Calculated properties

Q: What does MACE-MPA-0 (machine-learned potential) give for monoclinic BaO3Pb2 (space group C2/c)?
A: The shear modulus (Hill average) is 14.18 GPa, the Young's modulus (Hill average) is 37.21 GPa, the highest zone-centre vibration of the computed cell is 469.0 cm⁻¹, the Poisson's ratio (Hill average) is 0.311, the longitudinal speed of sound in a polycrystal is 2.688 km/s and the transverse speed of sound in a polycrystal is 1.407 km/s.

Q: What does MACE-MPA-0 (machine-learned potential) give for orthorhombic CaMgO8Ti4 (space group Amm2)?
A: The shear modulus (Hill average) is 69.93 GPa, the Young's modulus (Hill average) is 186.6 GPa, the highest zone-centre vibration of the computed cell is 545.5 cm⁻¹, the energy of mixing from CaTi2O4 and MgTi2O4 in the Cmcm structure is 9.856 meV/atom, the Poisson's ratio (Hill average) is 0.335 and the longitudinal speed of sound in a polycrystal is 8.080 km/s.

Q: What does PET-OMat-S (machine-learned potential) give for trigonal BaInP (space group P3m1)?
A: The shear modulus (Hill average) is 18.41 GPa, the Young's modulus (Hill average) is 46.33 GPa, the elastic constant C11 is 59.63 GPa, the elastic constant C12 is 18.53 GPa, the elastic constant C13 is 22.74 GPa and the elastic constant C33 is 42.36 GPa.

Q: What does PET-OMAD-S (machine-learned potential) give for VIrAl2 (space group P4/mmm)?
A: The shear modulus (Hill average) is 32.47 GPa, the Young's modulus (Hill average) is 91.74 GPa, the elastic constant C11 is 187.5 GPa, the elastic constant C12 is 179.6 GPa, the elastic constant C13 is 159.6 GPa and the elastic constant C33 is 206.1 GPa.

Q: What does PET-MAD-S 1.6 (machine-learned potential) give for trigonal AsIn3P2 (space group P-3m1)?
A: The shear modulus (Hill average) is 39.62 GPa, the Young's modulus (Hill average) is 100.5 GPa, the elastic constant C11 is 123.1 GPa, the elastic constant C12 is 44.51 GPa, the elastic constant C13 is 49.51 GPa and the elastic constant C33 is 116.2 GPa.

Task: estimate the MACE-MPA-0 (machine-learned potential) result for rhombohedral MgO6Sc2Si (space group R-3).
Answer: shear modulus (Hill average) 91.43 GPa, Young's modulus (Hill average) 225.8 GPa, elastic constant C11 320.2 GPa, elastic constant C12 117.1 GPa, elastic constant C13 41.32 GPa and elastic constant C33 260.6 GPa

Task: estimate the MACE-MPA-0 (machine-learned potential) result for monoclinic KS5Tl (space group Cm).
Answer: shear modulus (Hill average) 4.15 GPa, Young's modulus (Hill average) 10.33 GPa, Poisson's ratio (Hill average) 0.245, longitudinal speed of sound in a polycrystal 1.985 km/s, transverse speed of sound in a polycrystal 1.153 km/s and elastic Debye temperature 121.6 K

Task: estimate the r2SCAN result for monoclinic GaInN4Sc2 (space group P2/m).
Answer: shear modulus (Hill average) 109.2 GPa, Young's modulus (Hill average) 278.9 GPa, Poisson's ratio (Hill average) 0.277, longitudinal speed of sound in a polycrystal 7.638 km/s and transverse speed of sound in a polycrystal 4.240 km/s